Within B2GP-PLYP-D3(BJ)//ωB97X-D3(BJ), dissociative electron attachment to gas-phase TaF(NH2) yielding Ta(NH2)⁻ + F (remark: not checked against measurements; a ground state's spin is unsure; spin-contaminated) is found to have a thermodynamic threshold (T = 0 K) of 6.41 eV.
Within B2GP-PLYP-D3(BJ)//ωB97X-D3(BJ), the gas-phase dissociative ionization e⁻ + Ir(Me-amd)(C2H4) → Ir(C2H4) + Me-amd⁺ (rearranged) + 2 e⁻ (Me-amd: N,N'-dimethylacetamidinato) (remark: not checked against measurements) is found to have a thermodynamic threshold (T = 0 K) of 11.90 eV.
Within ωB97M-V//ωB97X-D3(BJ), the SeO(OH)⁺ + OH + 2e⁻ channel in electron ionization of gas-phase SeO(OH)2 (remark: not checked against measurements) is found to have a thermodynamic threshold (T = 0 K) of 11.88 eV.
Within r²SCAN-D4//ωB97X-D3(BJ), the gas-phase dissociative ionization e⁻ + iPrNH2 → CH3CH(CH2)NH2 + H⁺ + 2 e⁻ (parent molecule: isopropylamine) is found to have a thermodynamic threshold (T = 0 K) of 17.71 eV.
the appearance of Mn⁺ from gas-phase MnS under electron impact (co-products: S + 2 e⁻) was studied in CCSD(T)//ωB97X-D3(BJ) (remark: not checked against measurements), where its thermodynamic threshold (T = 0 K) equals 10.19 eV.
the gas-phase dissociative ionization e⁻ + AlMe3(thf) → AlMe2(thf) + CH3⁺ + 2 e⁻ (thf: tetrahydrofuran) was studied in r²SCAN-D4//ωB97X-D3(BJ) (remark: not checked against measurements), where its thermodynamic threshold (T = 0 K) equals 13.53 eV.
the gas-phase ion-pair dissociation e⁻ + SiCl2 → SiCl⁺ + Cl⁻ + e⁻ was studied in r²SCAN-D4//ωB97X-D3(BJ) (remark: not checked against measurements), where its thermodynamic threshold (T = 0 K) equals 8.34 eV.
the gas-phase dissociative electron attachment e⁻ + AlCl2(Me-amd) → AlCl2⁻ + Me-amd (Me-amd: N,N'-dimethylacetamidinato) was studied in r²SCAN-D4//ωB97X-D3(BJ) (remark: not checked against measurements), where its thermodynamic threshold (T = 0 K) equals 2.96 eV.
the gas-phase dissociative ionization e⁻ + c-C4F8O → C4F7O⁺ (SMILES F[C]1OC(F)(F)C(F)(F)C1(F)F) + F + 2 e⁻ (parent molecule: octafluorotetrahydrofuran) was studied in B2GP-PLYP-D3(BJ)//ωB97X-D3(BJ) (remark: this method's mean absolute error is over its lab check's limit), where its thermodynamic threshold (T = 0 K) equals 13.36 eV.
Within CCSD(T)//ωB97X-D3(BJ), the gas-phase dissociative ionization e⁻ + GaMeBr → GaMe + Br⁺ + 2 e⁻ (remark: not checked against measurements) is found to have a thermodynamic threshold (T = 0 K) of 13.96 eV.
Within CCSD(T)//ωB97X-D3(BJ), the gas-phase ion-pair formation e⁻ + Si2H4 → Si2H3⁺ + H⁻ + e⁻ (parent molecule: disilene) (remark: not checked against measurements) is found to have a thermodynamic threshold (T = 0 K) of 10.18 eV.
the gas-phase dissociative electron attachment e⁻ + W(CO)5(CNMe) → W(CO)5 + CNMe⁻ (as loosely held pieces) (CNMe: methyl isocyanide) was studied in B2GP-PLYP-D3(BJ)//ωB97X-D3(BJ) (remark: not checked against measurements), where its thermodynamic threshold (T = 0 K) equals 2.50 eV.
Within PBE0-D3(BJ)//ωB97X-D3(BJ), the gas-phase dissociative electron attachment e⁻ + GeF2(OH) → GeF2⁻ + OH (remark: not checked against measurements) is found to have a thermodynamic threshold (T = 0 K) of 1.11 eV.
the reaction SbH2(SH)(g) + e⁻ → SbH2(g) + SH⁻(g) was studied in B2GP-PLYP-D3(BJ)//ωB97X-D3(BJ) (remark: not checked against measurements), where its thermodynamic threshold (T = 0 K) equals 0.29 eV.
the gas-phase ion-pair formation e⁻ + Ru(allyl)(cod) → Ru(cod)⁺ + allyl⁻ + e⁻ (cod: 1,5-cyclooctadiene) was studied in ωB97M-V//ωB97X-D3(BJ) (remark: not checked against measurements), where its thermodynamic threshold (T = 0 K) equals 8.40 eV.
the gas-phase dissociative electron attachment e⁻ + i-Si4H10 → SiH(SiH3)2 + SiH3⁻ was studied in PBE0-D3(BJ)//ωB97X-D3(BJ) (remark: not checked against measurements), where its thermodynamic threshold (T = 0 K) equals 1.76 eV.